Simulation summary

DFT (r2SCAN) run on substitutional P on a Ti site at the C54 TiSi2(001)/Ru(0001) coincidence interface, interfacial solute concentration 1 atom per 0.79 nm², surface meshes matched 1:3, azimuthal rotation 29.9°, epitaxial strains in Ru of 2% and 1.4%, Miller indices for a < b < c (remark: not checked against measurements; an idealized interface, with no sites tried inside the Ru; the conductor would break within itself first) finished: free-surface segregation energy from a substitutional site in bulk TiSi2 (negative if bound) (solute on the TiSi2 fracture surface) = -3.85 eV
DFT (r2SCAN) run on Al-for-Si substitutional defect at the coincidence heterointerface between C54 TiSi2(001) and Ta-terminated WC-type TaN(0001), one solute per 1.38 nm² of interface, 7:19 surface-cell match, rotation angle 4.2°, TaN under -1.2% and -1.8% in-plane strain, a shortest, c longest (remark: not checked against measurements; an idealized interface, with no sites tried inside the TaN; the host has moments that may be an artifact; the conductor would break within itself first) finished: free-surface segregation energy from a substitutional site in bulk TiSi2 (negative if bound) (solute on the TiSi2 fracture surface) = -0.76 eV
DFT (r2SCAN) run on substitutional Mo on a Si site at the C54 TiSi2(001)/Si-terminated 3C-SiC(111) coincidence interface, one solute per 0.59 nm² of interface, 3:7 surface-cell match, rotation angle 10.7°, SiC under 1.6% and 1% in-plane strain, a shortest, c longest (remark: not checked against measurements; an idealized interface, with no sites tried inside the SiC) finished: free-surface segregation energy from a substitutional site in bulk TiSi2 (negative if bound) (solute on the TiSi2 fracture surface) = -2.09 eV